| compound | symmetry | functional | result |
|---|---|---|---|
| CsSnVBr6 | P312 | r2SCAN+U+rVV10 shifted to the HSE06 gap | refractive index at 589 nm (across c) 1.75; refractive index at 589 nm (along c) 1.96 |
| thorium nitride bromide | P4/nmm | r2SCAN+rVV10 shifted to the HSE06 gap | onset of direct absorption at 1 per μm 4.68 eV; calculated onset above band gap 1.06 eV; onset of direct absorption at 10 per μm 4.87 eV; direct absorption at 589 nm 0.00 per μm; efficiency of an ideal solar cell 0.5 μm thick by direct absorption 0.0 % |
| Cs2AlTe3O12 | R-3m | r²SCAN | electrons per atom (filled shells, Cs 5p) 6.0; band centre from the Fermi level (filled shells, Cs 5p) -5.54 eV; electrons per atom (filled shells, Al 3p) 0.7; band centre from the Fermi level (filled shells, Al 3p) -4.38 eV; electrons per atom (filled shells, Te 5s) 0.7; band centre from the Fermi level (filled shells, Te 5s) -9.94 eV |
| Tl4PbU3O12 | Im-3m | HSE06 | calculated band gap 3.21 eV |
| UAs2O6 | C2/m | r2SCAN+rVV10 shifted to the HSE06 gap | refractive index at long wavelengths 2.12; electronic permittivity 4.49; refractive index at 589 nm 2.18; birefringence at long wavelengths 0.211; birefringence at 589 nm 0.237; Abbe number 22 |
| Fe2AlGe | P4/mmm | r²SCAN | interband ε2 (3 eV) 12; interband ε2 (5 eV) 9.9 |
| Y3Mg2Au4 | Amm2 | r²SCAN | resistivity times mean free path along worst axis 22.4 ×10⁻¹⁶ Ω m² |
| YBiFe6(BO3)8 | P2 | HSE06 | calculated band gap with spin-orbit coupling 3.45 eV |
| ZrMo | Imma | r²SCAN | mean Bader basin volume (Zr) 15.7 Å³; mean Bader basin volume (Mo) 22.0 Å³ |
| SrAg2Zn4 | I4/mmm | r²SCAN | mean interband ε2 from 800 to 2500 nm 38 |
| Sr2Rh3Sb | P63/mmc | r²SCAN | states at the Fermi level 0.58 per eV per atom |
| PrAlGe | I41md | r²SCAN | electrons per atom (filled shells, Pr 5d) 2.3; band centre from the Fermi level (filled shells, Pr 5d) -2.25 eV; electrons per atom (filled shells, Al 3p) 2.0; band centre from the Fermi level (filled shells, Al 3p) -3.64 eV; electrons per atom (filled shells, Ge 4s) 1.2; band centre from the Fermi level (filled shells, Ge 4s) -9.73 eV |
| RbLi2OsCl8 | P-1 | HSE06 | calculated least direct gap 1.65 eV |
| Sn3PS4F3 | R3 | r²SCAN | mean Bader charge (Sn) 1.38 e; mean Bader charge (P) 1.62 e; mean Bader charge (S) -0.84 e; mean Bader charge (F) -0.80 e |
| CrCuGa2 | P4/mmm | r²SCAN | quadrupole coupling size (Cu) 7.78 MHz; highest NQR line (Cu) 4.17 MHz; field gradient Vzz (Ga) 5.56 ×10²¹ V/m²; field gradient's asymmetry (Ga) 0.46; quadrupole coupling size (Ga) 23.0 MHz; highest NQR line (Ga) 11.9 MHz |
| RbTl2BiBr6 | R3 | r2SCAN+SOC | valence spin splitting 54 meV; valence spin splitting coefficient α 0.33 eV Å; conduction spin splitting 150 meV |